DFT-HSE06 predicts that V_Zr (q = 0) (site 4 of 5) in Mg3HfZr12 in P4/mmm (cell size N_atoms = 32) has a DOS near E_F (about ±0.4 eV) of 0.932 states/eV per atom.
DFT-HSE06 gives the (100) surface of Mn2Ge in I4/mmm (8.8 Å film) a magnetic moment per atom of 2.72 μ_B/atom.